the insertion reaction Pt(CH3)2(CO)2 + SiF2 → Pt(SiF2CH3)(CH3)(CO)2 in the gas phase was studied in ωB97X-D3(BJ), where its Pt···C separation in the product after cleavage of this bond equals 3.57 Å, its product Mayer bond order for the broken platinum–carbon bond equals 0.00, its product Pt-Si bond length (bond formed by the reaction) equals 2.34 Å, its Mayer bond order (MBO) of the newly formed Pt–Si bond in the product equals 0.84, its product Si-C bond length (bond formed by the reaction) equals 1.85 Å and its Mayer bond order (MBO) of the newly formed Si–C bond in the product equals 1.14.